bilayer of α-In2Se3-type Al2Te3 (fourfold side down) sliding from AbBcA BcCaB to AbBcA CaAbC stacking, sites lettered from the bottom, anions in capitals by optB86b-vdW (remark: not checked against measurements; rough, as the gap is nearly or fully closed; sensitive to the choice of valence shells) -> interlayer binding energy (in AbBcA BcCaB stacking) 19.89 meV/Å², peak interlayer shear stress (out of AbBcA BcCaB stacking) 351 MPa
a 4-layer stack of GaSe in AbbA CaaC BccB CbbC stacking, sites lettered from the bottom, anions in capitals by DFT (LDA) (remark: not checked against measurements; the LDA lacks long-range dispersion) -> binding energy per pair of adjacent layers 8.85 meV/Å^2
a bilayer of H-MoSeTe (Se-Mo-Te from the bottom) sliding from AbA BcB to AbA CaC stacking, sites lettered from the bottom, anions in capitals by DFT (LDA) (remark: not checked against measurements; the LDA lacks long-range dispersion) -> interlayer binding energy (in AbA BcB stacking) 14.66 meV/Å²
parallel MgBr₂-on-SnSe₂ bilayer undergoing a sliding-induced stacking transition from AbC AbC to AbC BcA, sites lettered from the bottom, anions in capitals, strained to a common lattice by DFT (LDA) (remark: not checked against measurements; the LDA lacks long-range dispersion) -> binding energy between the layers in AbC AbC stacking 8.23 meV/Å^2
a 4-layer stack of H-MoTe2 in AbA CaC AcA CaC stacking, sites lettered from the bottom, anions in capitals by optB86b-vdW (remark: not checked against measurements; sensitive to the choice of valence shells) -> binding energy per pair of adjacent layers 25.71 meV/Å^2
bilayer of GaSe-type GaInS2 (S-Ga-In-S from the bottom) on GaSe-type GaInS2 (S-In-Ga-S from the bottom) sliding from AbbA BccB to AbbA CaaC stacking, sites lettered from the bottom, anions in capitals by DFT (LDA) (remark: not checked against measurements; the LDA lacks long-range dispersion) -> layer-layer binding energy 9.17 meV/Å^2
a bilayer of boron phosphide on MoSSe (S-Mo-Se from the bottom) sliding from AbA Bc to AbA Ca stacking, sites lettered from the bottom, anions in capitals, strained to a common lattice by rev-vdW-DF2 (remark: not checked against measurements; sensitive to the choice of valence shells) -> interlayer binding energy (in AbA Bc stacking) 22.94 meV/Å²
ZrSSe-on-HfSe₂ bilayer, with the ZrSSe layer ordered S-Zr-Se upward, going from AbC AcB to AbC BaC stacking by sliding, sites lettered from the bottom, anions in capitals, strained to a common lattice by DFT (LDA) (remark: not checked against measurements; rough, as the gap is nearly or fully closed; the LDA lacks long-range dispersion) -> interlayer binding energy in AbC BaC stacking 11.30 meV/Å^2